First-principles data

According to r²SCAN+rVV10 on rescaled rev-vdW-DF2 geometries, outward diffusion of N at the Si-terminated TaSi2(10-12) surface (the most weakly bound atom of an adsorbed layer of 4.9 N atoms/nm² (5 per cell), with the others left on the surface, from its most stable site up to 2.15 Å deep to that on the surface) (remark: not checked against measurements) has an overall barrier height excluding zero-point energy of 0.56 eV.

According to RPBE//r²SCAN+rVV10, the ligand transfer F* + GeCl4 → Cl* + GeFCl3, which hands Cl to a top Zn atom (originally bonded to 4 F and 1 O) on fluorinated hexagonal wurtzite (P6_3mc) ZnO(10$\bar{1}$0) with 11.9 F/nm² (in-plane supercell area: 1.34 nm2) (remark: r2SCAN+rVV10 missed its lab check on barriers; a more strongly bound state lies off this path; the surface is metastable, as it has a lower form) has an overall activation energy with desorption included, taken as the largest climb from any state to a later one of 1.04 eV.

At the r²SCAN+rVV10 level, the reaction O-H* + HfI4 → O-HfI3* + HI (first ligand exchange) on hydroxylated monoclinic HfO2(-111), with 2.3 terminal OH and 2.3 bridging OH per nm² (1.31 nm² cell) (remark: this method missed its lab check on barriers; a higher saddle may lie on the way; a lower path may exist; other bonds change too; the path ends above the lowest product, and the step's own rise may be far lower) shows an overall reaction barrier, maximum energy rise from any state to a subsequent state, including product desorption of 1.35 eV.

According to HSE06-D3(BJ)//r²SCAN+rVV10 with a ωB97M-V cluster correction, the reaction Si-H* + InMe2(dmp) → Si-InMe(dmp)* + CH4 (ligand exchange on a hydrogen-ended surface; dmp = 3-dimethylaminopropyl) on Si(100)-(2×1), with one H on each dimer atom (1.18 nm² cell) (remark: not checked against measurements; includes a rearrangement after desorption) has an effective barrier with desorption included (largest climb from any state to a later one along the reaction path) of 1.58 eV.

According to HSE06-D3(BJ)//r²SCAN+rVV10, the etch step *In + *OH + HF(g) → *In-F + H2O(g) (HF turning OH into H2O, with its F going to In; once the site has reacted with 1 HF) on clean amorphous InGaZnO$_{4}$ surface (in-plane supercell area: 1.16 nm2) (remark: not checked against measurements; a higher saddle may lie on the way; one patch of a glass that a learned potential made) has an overall activation energy with desorption included, taken as the largest climb from any state to a later one of 0.40 eV.

At the HSE06-D3(BJ)//r²SCAN+rVV10 level, the reaction H(g) + Cl* → HCl(g) (abstraction by a radical) at a surface C atom on otherwise H-terminated diamond (110) surface (next to an H-covered C atom, in-plane cell area 1.07 nm²) (remark: r2SCAN+rVV10 missed its lab check on barriers; no saddle was found) shows an overall reaction barrier, maximum energy rise from any state to a subsequent state, including product desorption of 0.20 eV.

At the r²SCAN+rVV10 level, the ligand transfer Cl* + HI → I* + HCl, which hands I to a top Cu atom (originally bonded to 3 Cl) on (110)-oriented CuCl surface (in-plane supercell area: 1.60 nm2) (remark: this method missed its lab check on barriers; a lower path may exist; includes a rearrangement after desorption; the whole slab distorted, so it may not be the real surface) shows an overall activation energy with desorption included, taken as the largest climb from any state to a later one of 0.24 eV.

According to RPBE//r²SCAN+rVV10, the etch step *PdF + *F → PdF2(g) (the Pd is an adatom, and takes F from the terrace) on Pd(111) with 3.8 F per nm² on its terrace (1.05 nm² cell) (remark: not checked against measurements; its electronic state is in doubt; the open-shell product is less sure; the saddle may be that of another motion) has an overall activation energy with desorption included, taken as the largest climb from any state to a later one of 1.78 eV.

According to r²SCAN+rVV10 on rescaled rev-vdW-DF2 geometries, outward diffusion of H at the Cu(100) surface (the most weakly bound atom of an adsorbed layer of 15.4 H atoms/nm² (9 per cell), with the others left on the surface, from its most stable site up to 2.15 Å deep to that on the surface) (remark: not checked against measurements; a host atom moved far off its site; metastable, as a structure with another adatom moved lies lower; the saddle leads to a state with another adatom moved) has an overall barrier height excluding zero-point energy of 0.38 eV.

At the RPBE//r²SCAN+rVV10 level, the reaction O-H* + Co(EtCp)2 → O-Co(EtCp)* + EtCpH (first ligand exchange) on hydroxylated α-cristobalite SiO$_{2}$(101) with 4.9 single silanols per nm² (1.63 nm² simulation cell) (remark: r2SCAN+rVV10 missed its lab check on barriers; a spin crossing wasn't calculated; its electronic state is in doubt) shows an overall reaction barrier, maximum energy rise from any state to a subsequent state, including product desorption of 2.02 eV.

At the r²SCAN+rVV10 on rescaled rev-vdW-DF2 geometries level, outward B diffusion at W(110) (1.8 B atoms/nm², from the lowest-energy site at a depth of 2.15–4.3 Å to the lowest-energy site within 2.15 Å below the surface) (remark: not checked against measurements) shows an overall barrier height excluding zero-point energy of 1.81 eV.

At the rev-vdW-DF2 level, migration of the H atom from a deeper site toward the Al-terminated (100) surface of NiAl (weakest-bound H_ads of 7 per cell (10.6 atoms nm⁻²), starting 2.15–4.3 Å below the surface and ending in the first 2.15 Å below it, both at minimum-energy sites, coadsorbates staying on the surface) (remark: not checked against measurements) shows an overall barrier height excluding zero-point energy of 0.53 eV, a zero-point energy correction to the barrier of 0 eV and an attempt frequency at 300 °C of 8.1e+12 s⁻¹.

According to RPBE on rescaled rev-vdW-DF2 geometries, S diffusion toward the bulk at the Mo(111) surface (1.9 S/nm², surface → subsurface (2.15–4.3 Å), most stable sites) (remark: not checked against measurements; the saddle leads to a state with a displaced host atom) has an overall barrier height excluding zero-point energy of 6.49 eV.

According to r²SCAN+rVV10, the ligand transfer F* + BCl3 → Cl* + BFCl2, which hands Cl to a top Li atom (originally bonded to 5 F) on LiF(100) (1.18 nm² cell) (remark: this method missed its lab check on barriers; a lower path may exist; a more strongly bound state lies off this path; the saddle may be that of another motion) has an overall activation energy with desorption included, taken as the largest climb from any state to a later one of 0.54 eV.

At the rev-vdW-DF2//r²SCAN+rVV10 level, the ligand transfer F* + AlCl(CH3)2 → CH3* + AlFCl(CH3), which hands CH3 to a top Al atom (originally bonded to 5 F) on α-AlF3(11-20) (1.39 nm² cell) (remark: r2SCAN+rVV10 missed its lab check on barriers; a higher saddle may lie on the way; a lower path may exist; a more strongly bound state lies off this path) shows an overall activation energy with desorption included, taken as the largest climb from any state to a later one of 2.02 eV.

According to BEEF-vdW on rescaled rev-vdW-DF2 geometries, outward diffusion of O at the Ru(10-11) surface (the most weakly bound atom of an adsorbed layer of 15.1 O atoms/nm² (10 per cell), with the others left on the surface, from its most stable site 2.15 to 4.3 Å deep to that up to 2.15 Å deep) (remark: not checked against measurements) has an overall barrier height excluding zero-point energy of 0.94 eV.